Relaxed structures from a DFT study of C on As's site at the B core of the 90° Shockley partial in BAs (F-43m)

They can include metastable forms and reference structures, such as a clean host or a free molecule. Learned potentials proposed many of the starting structures, and made any amorphous part.

The defect in the dipole's cell (As287B288C, charge -1), relaxed in r2SCAN:
576
Lattice="16.5858 -16.6472 0.0114 18.557 16.6472 -0.0169 0 0 13.5337" pbc="T T T"
As 17.34 -14.205 0.015
B 19.254 -13.497 0.013
As 13.285 -11.446 0.017
As 19.163 -11.425 0.011
B 15.239 -10.739 0.018
B 21.081 -10.712 0.005
As 9.281 -8.683 0.016
As 15.204 -8.655 0.017
As 21.047 -8.655 0.008
B 11.253 -7.961 0.005
B 17.164 -7.965 0.017
As 17.182 -5.888 0.021
As 22.986 -5.925 0.008
B 24.923 -5.27 0.019
B 7.269 -5.161 0.007
B 13.262 -5.171 0.017
B 19.146 -5.202 0.017
As 24.955 -3.229 0.02
As 30.63 -3.201 0.003
As 13.34 -3.083 0.023
As 19.229 -3.127 0.022
B 3.221 -2.432 0.014
B 15.354 -2.413 0.023
B 21.201 -2.448 0.013
As 32.315 -0.373 0.01
As 3.025 -0.34 0.037
As 15.568 -0.339 0.043
B 17.556 0.349 0.025
B 30.343 0.29 0.018
B 1.012 0.358 0.012
B 6.801 0.436 0.016
As 17.785 2.422 0.022
As 29.985 2.364 0.019
As 12.003 2.564 0.012
B 25.819 3.014 0.005
B 19.778 3.113 0.019
B 31.931 3.121 0.01
B 13.959 3.179 0.007
As 25.845 5.128 0.001
As 14.067 5.227 0.015
As 19.887 5.19 0.014
B 27.84 5.838 0.003
B 16.013 5.903 0.012
B 21.873 5.872 0.012
B 10.255 5.967 -0.008
As 10.253 7.991 -0.001
As 16.048 7.965 0.009
As 21.906 7.959 0.007
B 12.195 8.637 0.006
B 17.991 8.661 0.005
B 23.878 8.654 0.006
As 12.186 10.669 0.01
As 17.973 10.733 0.001
As 23.865 10.754 0
B 14.1 11.39 -0.003
B 19.914 11.432 -0.001
As 19.839 13.509 -0.004
B 15.935 14.186 -0.004
B 26.882 -2.601 0.052
As 27.092 -0.59 0.198
B 11.603 0.581 0.358
B 9.974 0.589 1.127
As 9.345 2.562 1.499
As 10.314 -2.99 1.606
B 5.572 3.196 1.65
B 7.387 5.941 1.626
As 14.417 -14.214 1.708
B 16.344 -13.499 1.707
As 16.244 -11.426 1.706
As 22.061 -11.399 1.683
B 12.256 -10.783 1.709
B 18.181 -10.729 1.703
As 12.237 -8.67 1.703
As 18.144 -8.656 1.705
As 23.945 -8.663 1.672
B 8.291 -7.965 1.708
B 14.212 -7.966 1.711
B 20.087 -7.961 1.702
B 25.876 -7.992 1.701
As 25.871 -5.963 1.709
As 14.23 -5.871 1.715
As 20.104 -5.895 1.708
As 8.294 -5.837 1.697
B 27.81 -5.338 1.719
B 16.214 -5.192 1.715
B 22.053 -5.213 1.703
B 10.28 -5.115 1.656
As 27.81 -3.326 1.73
As 4.252 -3.102 1.708
As 16.297 -3.112 1.722
As 22.125 -3.144 1.71
B 29.693 -2.562 1.709
B 24.08 -2.481 1.711
B 6.21 -2.356 1.714
B 18.289 -2.427 1.716
B 12.392 -2.347 1.702
As 29.426 -0.532 1.715
As 18.487 -0.353 1.716
As 24.258 -0.405 1.718
B 20.496 0.333 1.704
B 33.256 0.348 1.683
B 3.994 0.382 1.738
B 14.695 0.368 1.747
As 26.736 2.303 1.724
As 14.876 2.444 1.707
As 20.743 2.404 1.705
As 3.681 2.458 1.68
B 28.873 2.968 1.703
B 16.845 3.127 1.708
B 22.781 3.067 1.705
B 11.186 3.317 1.703
As 28.83 5.109 1.697
As 16.959 5.198 1.704
As 22.857 5.159 1.7
As 11.208 5.32 1.7
B 24.86 5.827 1.708
B 13.144 5.942 1.705
B 18.923 5.89 1.702
As 24.878 7.949 1.698
As 13.161 7.978 1.703
As 18.963 7.967 1.698
B 15.09 8.663 1.699
B 20.924 8.662 1.696
As 15.072 10.719 1.695
As 20.911 10.746 1.692
B 16.994 11.424 1.692
B 22.867 11.457 1.691
As 16.92 13.492 1.686
B 18.834 14.202 1.684
As 18.638 16.294 1.678
As 6.065 -0.254 1.819
As 12.74 -0.28 1.803
B 26.2 0.277 1.769
As 9.869 -0.229 3.089
B 8.36 3.292 3.239
B 9.409 -2.288 3.308
As 8.341 5.307 3.317
As 17.352 -14.2 3.392
B 19.267 -13.487 3.387
As 13.29 -11.446 3.398
As 19.167 -11.42 3.391
B 15.243 -10.738 3.398
B 21.087 -10.716 3.383
As 9.28 -8.687 3.398
As 15.208 -8.656 3.4
As 21.053 -8.657 3.389
B 11.248 -7.95 3.39
B 17.167 -7.965 3.399
B 22.987 -7.976 3.375
As 17.185 -5.888 3.403
As 22.993 -5.924 3.391
As 11.256 -5.828 3.378
B 24.93 -5.262 3.396
B 13.252 -5.157 3.409
B 19.148 -5.199 3.401
B 7.308 -5.109 3.395
As 24.962 -3.219 3.409
As 30.645 -3.203 3.404
As 13.311 -3.062 3.425
As 19.233 -3.126 3.405
As 7.301 -2.97 3.385
B 26.893 -2.596 3.416
B 3.202 -2.431 3.388
B 15.339 -2.405 3.419
B 21.201 -2.442 3.405
As 27.121 -0.587 3.359
As 21.399 -0.369 3.41
As 32.352 -0.368 3.374
As 2.985 -0.337 3.385
B 23.379 0.281 3.437
B 30.388 0.297 3.354
B 1.01 0.359 3.377
B 17.555 0.351 3.425
As 23.723 2.347 3.423
As 17.785 2.424 3.401
As 29.994 2.366 3.379
As 12.029 2.49 3.389
As 6.487 2.568 3.378
B 25.814 2.99 3.443
B 13.974 3.147 3.406
B 19.78 3.112 3.394
B 31.94 3.123 3.378
As 25.845 5.112 3.418
As 14.063 5.213 3.396
As 19.889 5.191 3.391
B 27.839 5.833 3.392
B 16.011 5.894 3.396
B 21.877 5.874 3.389
B 10.257 5.979 3.383
As 10.255 8.003 3.39
As 16.046 7.959 3.39
As 21.912 7.967 3.385
B 12.199 8.645 3.398
B 17.989 8.656 3.389
B 23.89 8.669 3.385
As 12.191 10.677 3.404
As 17.972 10.728 3.383
As 23.887 10.782 3.379
B 14.108 11.39 3.395
B 19.909 11.429 3.381
As 19.831 13.504 3.374
B 15.949 14.188 3.379
As 15.552 -0.332 3.459
B 11.806 0.403 3.482
B 6.945 0.577 3.67
B 8.574 0.578 4.422
As 9.196 2.534 4.94
B 7.38 5.957 5.037
As 14.413 -14.217 5.091
B 16.346 -13.501 5.09
As 16.243 -11.428 5.09
As 22.047 -11.382 5.086
B 12.279 -10.75 5.09
B 18.181 -10.732 5.087
As 12.249 -8.65 5.085
As 18.142 -8.661 5.09
As 23.946 -8.649 5.07
B 8.286 -7.972 5.088
B 14.22 -7.957 5.092
B 20.084 -7.968 5.085
B 25.879 -7.974 5.088
As 14.235 -5.869 5.096
As 20.098 -5.905 5.09
As 25.877 -5.94 5.093
As 8.288 -5.848 5.084
B 27.815 -5.292 5.106
B 16.217 -5.191 5.096
B 22.043 -5.233 5.088
B 10.27 -5.12 5.077
As 27.809 -3.259 5.114
As 22.114 -3.172 5.094
As 4.221 -3.125 5.074
As 16.3 -3.114 5.102
As 10.29 -3 5.059
B 24.045 -2.499 5.097
B 29.681 -2.5 5.087
B 6.155 -2.369 5.068
B 18.288 -2.425 5.096
B 12.336 -2.344 5.139
As 24.352 -0.476 5.106
As 29.557 -0.399 5.07
As 5.797 -0.284 5.122
As 18.482 -0.35 5.105
B 20.458 0.34 5.09
B 33.27 0.347 5.068
B 3.847 0.377 5.093
As 26.981 2.308 5.111
As 14.881 2.442 5.106
As 20.719 2.411 5.091
As 3.648 2.466 5.075
B 16.852 3.121 5.095
B 22.742 3.09 5.088
B 28.953 3.067 5.084
B 5.53 3.222 5.074
B 11.132 3.185 5.073
As 11.178 5.244 5.071
As 16.959 5.196 5.089
As 22.843 5.171 5.085
As 28.878 5.159 5.079
B 24.844 5.844 5.088
B 13.122 5.906 5.087
B 18.924 5.885 5.085
As 13.148 7.955 5.087
As 18.962 7.961 5.08
As 24.87 7.954 5.079
B 15.086 8.642 5.082
B 20.921 8.653 5.078
As 15.074 10.697 5.078
As 20.903 10.735 5.072
B 16.995 11.418 5.076
B 22.854 11.44 5.069
As 16.926 13.49 5.07
B 18.84 14.201 5.068
As 18.653 16.297 5.061
B 27.55 0.271 5.162
B 14.576 0.374 5.168
As 12.504 -0.256 5.273
As 8.661 -0.251 6.427
B 9.126 -2.311 6.683
B 23.341 0.281 6.726
B 8.351 3.26 6.699
As 8.329 5.282 6.73
As 17.344 -14.202 6.788
B 19.26 -13.489 6.784
As 13.289 -11.443 6.783
As 19.163 -11.42 6.781
B 15.243 -10.737 6.784
B 21.08 -10.704 6.776
As 9.278 -8.687 6.782
As 15.206 -8.655 6.784
As 21.049 -8.651 6.779
B 11.248 -7.956 6.778
B 17.164 -7.965 6.783
B 22.989 -7.982 6.775
As 17.181 -5.889 6.787
As 22.994 -5.928 6.78
As 11.262 -5.839 6.768
B 24.933 -5.263 6.79
B 7.252 -5.174 6.772
B 13.257 -5.168 6.79
B 19.143 -5.202 6.783
As 24.957 -3.217 6.789
As 30.646 -3.217 6.764
As 7.185 -3.083 6.757
As 13.329 -3.08 6.8
As 19.222 -3.128 6.787
B 26.896 -2.595 6.829
B 3.206 -2.435 6.777
B 15.345 -2.411 6.796
B 21.186 -2.444 6.778
As 21.366 -0.368 6.776
As 32.371 -0.373 6.761
As 2.964 -0.343 6.79
As 15.554 -0.337 6.818
B 17.542 0.35 6.794
B 30.429 0.3 6.753
B 0.989 0.358 6.792
B 6.719 0.416 6.788
As 23.711 2.347 6.758
As 17.776 2.422 6.793
As 30.001 2.368 6.78
As 6.496 2.501 6.757
As 12.058 2.561 6.806
B 25.81 2.979 6.766
B 19.77 3.113 6.785
B 31.944 3.126 6.774
B 13.993 3.179 6.79
As 25.842 5.108 6.764
As 14.073 5.23 6.784
As 19.882 5.189 6.78
B 27.835 5.832 6.765
B 16.016 5.904 6.78
B 21.868 5.87 6.777
B 10.253 5.953 6.761
As 10.253 7.985 6.762
As 16.05 7.964 6.777
As 21.901 7.955 6.772
B 12.193 8.644 6.778
B 23.872 8.646 6.771
B 17.991 8.658 6.772
As 12.184 10.684 6.784
As 17.973 10.729 6.769
As 23.855 10.743 6.763
B 14.108 11.38 6.763
B 19.911 11.427 6.766
As 19.831 13.502 6.763
B 15.948 14.182 6.762
As 27.118 -0.594 7.023
B 11.592 0.578 7.085
B 9.938 0.62 7.756
As 29.441 -0.541 8.32
B 10.264 -5.094 8.439
As 10.274 -2.951 8.396
As 24.177 -0.405 8.441
As 9.336 2.549 8.364
B 7.389 5.917 8.448
As 14.413 -14.216 8.478
B 16.34 -13.501 8.477
As 16.242 -11.428 8.475
As 22.052 -11.396 8.461
B 12.254 -10.785 8.473
B 18.178 -10.731 8.472
As 12.234 -8.671 8.47
As 18.141 -8.659 8.473
As 23.948 -8.679 8.469
B 8.288 -7.969 8.473
B 14.21 -7.968 8.478
B 20.083 -7.965 8.471
B 25.879 -8.005 8.468
As 25.873 -5.977 8.471
As 14.227 -5.873 8.483
As 20.097 -5.9 8.473
As 8.285 -5.84 8.462
B 27.803 -5.317 8.504
B 16.21 -5.194 8.481
B 22.045 -5.222 8.468
As 27.795 -3.288 8.525
As 22.106 -3.154 8.468
As 4.22 -3.128 8.473
As 16.289 -3.114 8.49
B 29.696 -2.566 8.456
B 24.056 -2.492 8.476
B 6.171 -2.401 8.476
B 18.276 -2.428 8.481
B 12.364 -2.337 8.477
As 18.45 -0.352 8.49
As 5.908 -0.323 8.483
B 20.432 0.335 8.467
B 33.242 0.345 8.463
B 3.879 0.381 8.488
B 14.66 0.371 8.525
As 26.725 2.293 8.505
As 14.866 2.443 8.497
As 20.723 2.405 8.474
As 3.66 2.462 8.472
B 28.871 2.97 8.463
B 16.84 3.125 8.488
B 22.763 3.074 8.467
B 5.558 3.203 8.452
B 11.182 3.316 8.465
As 28.825 5.109 8.458
As 16.955 5.196 8.475
As 22.849 5.161 8.467
As 11.203 5.318 8.472
B 24.856 5.821 8.47
B 13.14 5.939 8.472
B 18.92 5.887 8.471
As 24.875 7.944 8.461
As 13.157 7.975 8.471
As 18.959 7.962 8.466
B 15.089 8.659 8.468
B 20.918 8.654 8.463
As 15.07 10.715 8.465
As 20.9 10.735 8.46
B 16.993 11.419 8.461
B 22.853 11.438 8.456
As 16.918 13.487 8.456
B 18.831 14.198 8.455
As 18.623 16.29 8.461
As 12.679 -0.27 8.575
B 26.154 0.266 8.596
As 9.689 -0.131 9.888
As 11.252 -5.826 10.145
B 9.339 -2.245 10.117
As 32.278 -0.381 10.12
B 23.296 0.29 10.135
B 30.251 0.299 10.097
As 29.968 2.373 10.141
B 31.926 3.115 10.144
As 8.357 5.219 10.142
As 23.879 10.773 10.145
As 19.822 13.497 10.146
B 15.934 14.183 10.144
As 17.337 -14.205 10.169
B 19.25 -13.492 10.167
As 13.282 -11.451 10.164
As 19.158 -11.425 10.164
B 15.237 -10.744 10.165
B 21.079 -10.724 10.159
As 9.277 -8.687 10.163
As 15.203 -8.661 10.166
As 21.044 -8.666 10.16
B 11.245 -7.951 10.156
B 17.162 -7.97 10.165
B 22.976 -7.987 10.151
As 17.18 -5.893 10.168
As 22.975 -5.945 10.156
B 24.913 -5.315 10.155
B 13.248 -5.156 10.175
B 19.141 -5.205 10.165
B 7.299 -5.123 10.158
As 24.922 -3.295 10.156
As 30.63 -3.2 10.17
As 13.303 -3.058 10.19
As 19.22 -3.133 10.167
As 7.275 -2.989 10.152
B 26.823 -2.597 10.225
B 3.193 -2.444 10.161
B 15.333 -2.406 10.187
B 21.182 -2.449 10.162
As 2.963 -0.352 10.167
As 21.337 -0.372 10.157
As 15.53 -0.332 10.232
B 0.988 0.355 10.162
B 17.535 0.351 10.2
B 6.449 0.553 10.192
As 17.78 2.423 10.176
As 23.703 2.353 10.182
As 6.516 2.545 10.168
As 11.962 2.515 10.189
B 25.807 2.997 10.214
B 13.936 3.149 10.193
B 19.775 3.114 10.166
As 25.838 5.117 10.184
As 14.054 5.21 10.168
As 19.886 5.192 10.161
B 27.836 5.832 10.157
B 16.005 5.89 10.166
B 21.873 5.875 10.157
B 10.251 5.967 10.16
As 10.247 7.99 10.158
As 16.041 7.956 10.16
As 21.909 7.965 10.153
B 12.191 8.635 10.165
B 17.985 8.653 10.158
B 23.887 8.663 10.151
As 12.184 10.669 10.174
As 17.967 10.725 10.154
B 14.098 11.389 10.161
B 19.905 11.422 10.151
B 11.747 0.445 10.257
B 8.527 3.125 10.318
As 26.509 -0.59 10.447
B 9.221 1.022 11.599
As 24.242 -0.561 11.72
As 12.25 -8.654 11.849
As 23.943 -8.656 11.837
As 8.289 -5.846 11.85
B 22.033 -5.243 11.849
B 10.268 -5.12 11.84
As 4.221 -3.132 11.846
As 10.288 -2.994 11.819
B 24.025 -2.578 11.84
B 6.165 -2.401 11.835
As 29.463 -0.407 11.836
B 33.203 0.342 11.834
B 3.874 0.382 11.845
As 3.65 2.462 11.843
C 9.264 2.596 11.756
B 10.877 3.148 11.834
As 11.151 5.223 11.846
As 28.876 5.166 11.846
B 7.388 5.953 11.809
As 18.961 7.961 11.849
As 24.87 7.959 11.846
B 15.076 8.638 11.849
B 20.921 8.652 11.847
As 15.065 10.699 11.847
As 20.903 10.734 11.841
B 16.988 11.418 11.843
B 22.856 11.435 11.838
As 16.915 13.492 11.84
B 18.833 14.199 11.838
As 18.621 16.29 11.833
As 14.392 -14.221 11.859
B 16.329 -13.509 11.859
As 16.234 -11.434 11.858
As 22.056 -11.394 11.851
B 12.278 -10.752 11.855
B 18.173 -10.737 11.856
As 18.136 -8.665 11.857
B 8.287 -7.971 11.855
B 14.219 -7.959 11.857
B 20.077 -7.974 11.852
B 25.875 -7.983 11.857
As 25.87 -5.955 11.861
As 14.236 -5.871 11.859
As 20.089 -5.912 11.856
B 27.807 -5.306 11.87
B 16.218 -5.193 11.861
As 27.788 -3.275 11.888
As 22.084 -3.19 11.851
As 16.302 -3.116 11.867
B 29.651 -2.499 11.852
B 18.29 -2.427 11.863
B 12.331 -2.339 11.899
As 18.483 -0.352 11.875
As 5.878 -0.326 11.892
B 20.462 0.341 11.858
B 14.561 0.376 11.934
As 26.974 2.34 11.891
As 14.866 2.443 11.875
As 20.722 2.412 11.859
B 16.844 3.122 11.865
B 22.743 3.09 11.856
B 28.948 3.077 11.856
B 5.537 3.2 11.852
As 16.956 5.196 11.858
As 22.844 5.174 11.852
B 13.105 5.884 11.855
B 18.923 5.885 11.854
B 24.844 5.852 11.856
As 13.138 7.939 11.853
As 12.474 -0.25 12.047
B 27.493 0.295 11.969
B 8.519 3.174 13.2
As 8.771 -0.183 13.267
B 9.168 -2.293 13.43
B 22.98 -7.971 13.529
As 11.269 -5.85 13.525
As 7.211 -3.062 13.531
As 21.423 -0.376 13.517
B 23.461 0.296 13.504
As 23.743 2.364 13.518
As 6.586 2.506 13.482
As 8.361 5.239 13.458
